compound & space group & system & method & formation energy [eV per atom] \\
\hline
ScTi2CuB5 & Cmcm & no spin & DFT-r2SCAN & -0.91 \\
Cr$_3$F$_{12}$Na$_4$ & P4$_2$/n & - & r2SCAN+U & -2.97 \\
Au$_2$Na$_3$Pt & Cmcm & - & DFT-r2SCAN & -0.34 \\
KBaRe2O6 & Fm-3m & - & DFT-r2SCAN & -2.09 \\